α-cristobalite SiO2, (001) surface, thickness t = 12.3 Å / SCAN / ionization potential 8.36 eV [measured: SiO2 (amorphous): ionisation energy = 9.4 eV]
BaSiTe3 [P-1], (001) surface, thickness t = 7.9 Å / r²SCAN / ionization potential 5.27 eV
Pb2HgS3 [C2/m], (010) surface, thickness t = 14.8 Å / LDA / ionization potential 5.25 eV
UAg2Tl2Se4 [C2/m], (010) surface, 8.3 Å film / GGA-PBEsol / ionization potential 4.18 eV
Al3As2Sb [Pmn21], (010) surface, thickness t = 12.4 Å / TASK / ionization potential 5.32 eV
ordered In0.5Al0.5P0.5Sb0.5 [P3m1], (11-20) surface, thickness t = 10.6 Å / r²SCAN / ionization potential 4.98 eV
AlSiP3 [Pnma], (100) surface, thickness t = 11.7 Å / GGA-PBEsol (remark: doubtful: the cells may differ in a second way, such as a distortion that only some of them made, so their differences needn't come from the stated change) / ionization potential 5.15 eV
SrMoO4 [P21/c], (001) surface, thickness t = 10.5 Å / r²SCAN / ionization potential 7.60 eV
ordered Sc0.8Ga0.2N [Immm], (010) surface, thickness t = 8.9 Å / r²SCAN / ionization potential 3.96 eV
ordered In0.25Ga0.75Se, two-dimensional crystal / GGA-PBEsol (remark: doubtful) / ionization potential 5.93 eV
Y2Se2Te [Immm], (010) surface, 8.4 Å film / HSE06 / ionization potential 5.79 eV
Sn2TeSe6, two-dimensional crystal / GGA-PBEsol / ionization potential 5.60 eV
Ca3TaN3 [Cmcm], (001) surface, thickness t = 12.7 Å / rSCAN / ionization potential 3.32 eV
TeS2 [C2], two-dimensional crystal, N = 4 layers / HSE06+D3 / ionization potential 6.03 eV
At [Cmce], two-dimensional crystal, 1L / HSE06+D3 / ionization potential 6.12 eV
ordered Cd0.4Zn0.6S0.6Se0.4 [Imm2], (100) surface, thickness t = 6.0 Å / WC / ionization potential 5.62 eV